DFT results

According to r2SCAN+rVV10, the band of the antisymmetric Hf-O stretch of OH bonded to two Hf (mixed with the symmetric Hf-O stretch of OH bonded to two Hf; bend of OH bonded to two Hf; 4 modes per cell) on hydroxylated m-HfO2(001) surface at a bridging OH coverage of 7.6 nm⁻² (1.1 nm² per periodic cell) (remark: not checked against measurements; less sure, as it couples to atoms that were held) has an infrared intensity per cell for polarization perpendicular to the surface of 0.1 km/mol.